First-principles data

La2CoAg [P21/m, no. 11]
functional: DFT-r2SCAN
minimum nearest-neighbour distance for Ag: 2.887 Å

SrScAgTe3 [P21/m, no. 11]
functional: DFT-r2SCAN
minimum nearest-neighbour distance for Ag: 2.796 Å